{"formula": "hexagonal HfTiPd4Al2(11-20) slab", "sg": "P-6m2", "case": "8.4 Å thin film", "xc": "r2SCAN+D3(BJ)", "density of states within about 0.2 eV of the Fermi level [states/eV per atom]": 0.678}
{"formula": "tetragonal MgGa2Al2(100) slab", "sg": "I4/mmm", "case": "8.2 Å thin film", "xc": "rMS-RPBEl", "remark": "doubtful", "density of states within about 0.2 eV of the Fermi level [states/eV per atom]": 0.357}
{"formula": "hexagonal Sr2Pt3Zn6(10-10) slab", "sg": "P-62m", "case": "6.7 Å thin film", "xc": "r²SCAN", "remark": "doubtful", "density of states within about 0.2 eV of the Fermi level [states/eV per atom]": 0.413}
{"formula": "hexagonal ScAgGa(10-10) slab", "sg": "P-62m", "case": "12.8 Å thin film", "xc": "HSE06", "remark": "doubtful", "density of states within about 0.2 eV of the Fermi level [states/eV per atom]": 0.443}
{"formula": "monoclinic Co3PtPd2", "sg": "C2/m", "xc": "HSE06", "density of states within about 0.2 eV of the Fermi level [states/eV per atom]": 0.253, "spin polarisation near the Fermi level [%]": -9.93, "largest spin moment on one atom [μB]": 2.354}
{"formula": "monoclinic Nb6Mo(100) slab", "sg": "C2/m", "case": "5.1 Å thin film", "xc": "LDA", "density of states within about 0.2 eV of the Fermi level [states/eV per atom]": 1.357}
{"formula": "hexagonal Sc3NiAl5(10-10) slab", "sg": "P-62m", "case": "11.6 Å thin film", "xc": "HSE06", "density of states within about 0.2 eV of the Fermi level [states/eV per atom]": 0.501}
{"formula": "hexagonal WCo(10-10) slab", "sg": "P63/mmc", "case": "12.4 Å thin film", "xc": "r²SCAN", "density of states within about 0.2 eV of the Fermi level [states/eV per atom]": 0.850}
{"formula": "Cu2InSn", "sg": "Pmmn", "case": "(001) surface, 21.3 Å film", "xc": "HSE06", "density of states within about 0.2 eV of the Fermi level [states/eV per atom]": 0.305}
{"formula": "MnPSe4", "sg": "C2/m", "case": "sheet, 2 layers", "xc": "GAM", "density of states within about 0.2 eV of the Fermi level [states/eV per atom]": 0.363, "spin polarisation near the Fermi level [%]": 11.94, "largest spin moment on one atom [μB]": 3.257}
{"formula": "trigonal Ti2NbRu6Al3(10-10) slab", "sg": "P-3m1", "case": "11.1 Å thin film", "xc": "r2SCAN+SOC", "density of states within about 0.2 eV of the Fermi level [states/eV per atom]": 0.419}
{"formula": "tetragonal BaCu2Sb2(100) slab", "sg": "P4/nmm", "case": "6.9 Å thin film", "xc": "PBEsol", "density of states within about 0.2 eV of the Fermi level [states/eV per atom]": 0.432}
{"formula": "lacunar spinel V4GeSe8", "sg": "F-43m", "case": "(001) surface, 10.0 Å film", "xc": "r²SCAN", "density of states within about 0.2 eV of the Fermi level [states/eV per atom]": 0.455, "spin polarisation near the Fermi level [%]": 43.87}
{"formula": "tetragonal Hf2Ti4In2C(101) slab", "sg": "I4/mmm", "case": "19.6 Å thin film", "xc": "PBEsol", "density of states within about 0.2 eV of the Fermi level [states/eV per atom]": 1.057}
{"formula": "monoclinic CoPt2Ni4(110) slab", "sg": "C2/m", "case": "10.0 Å thin film", "xc": "r²SCAN", "density of states within about 0.2 eV of the Fermi level [states/eV per atom]": 1.033, "spin polarisation near the Fermi level [%]": -71.54, "largest spin moment on one atom [μB]": 2.151}
{"formula": "tetragonal FePd2Au(110) slab", "sg": "P4/mmm", "case": "3.9 Å thin film", "xc": "HSE06", "density of states within about 0.2 eV of the Fermi level [states/eV per atom]": 0.382, "spin polarisation near the Fermi level [%]": -17.83}
{"formula": "tetragonal Y2Sb(001) slab", "sg": "P4/nmm", "case": "8.4 Å thin film", "xc": "HSE06", "density of states within about 0.2 eV of the Fermi level [states/eV per atom]": 0.747}
{"formula": "tetragonal Pt5Ni4(110) slab", "sg": "I4/mmm", "case": "17.0 Å thin film", "xc": "r²SCAN", "density of states within about 0.2 eV of the Fermi level [states/eV per atom]": 1.072, "spin polarisation near the Fermi level [%]": -65.47, "largest spin moment on one atom [μB]": 1.049}
{"formula": "tetragonal RhCo2Pt(100) slab", "sg": "I-4m2", "case": "5.5 Å thin film", "xc": "optB88-vdW", "density of states within about 0.2 eV of the Fermi level [states/eV per atom]": 1.807, "largest spin moment on one atom [μB]": 1.916}
{"formula": "monoclinic IrIn(010) slab", "sg": "C2/m", "case": "4.4 Å thin film", "xc": "HSE06", "density of states within about 0.2 eV of the Fermi level [states/eV per atom]": 0.509}
{"formula": "TiV2", "case": "(10-10)-oriented slab, approximately 13 Å thick", "xc": "r²SCAN", "density of states within about 0.2 eV of the Fermi level [states/eV per atom]": 1.674}
{"formula": "LaFeGe3", "sg": "I4mm", "xc": "PBEsol", "density of states within about 0.2 eV of the Fermi level [states/eV per atom]": 0.494}
{"formula": "Ni2ZrGe2", "sg": "P4/nmm", "case": "(100) surface, 5.7 Å film", "xc": "r2SCAN+rVV10", "density of states within about 0.2 eV of the Fermi level [states/eV per atom]": 0.706}
{"formula": "Pd2Au8Ag", "case": "(110)-oriented slab, approximately 8 Å thick, indexed in the ordered unit cell, with Cu on the outermost Au sites", "xc": "r²SCAN", "density of states within about 0.2 eV of the Fermi level [states/eV per atom]": 0.302}